According to r2SCAN+rVV10, the reaction In(CH3)2* → InCH3* + CH3(g) (desorption of a radical) at a surface P atom on otherwise clean InP(110) surface (A = 1.47 nm² per surface cell) has a d_In-C of the breaking bond, before rupture of 2.17 Å.